DFT results

| compound | case | theory | remark | electromechanical coupling kt² [%] |
|---|---|---|---|---|
| B-substituted wurtzite Al0.67Sc0.33N (8.33% cation-site substitution) | (0001) film at -2% biaxial strain, one quasi-random Al28Sc16B4N48 cell | r2SCAN+rVV10 | this method missed its lab check | 7.7 |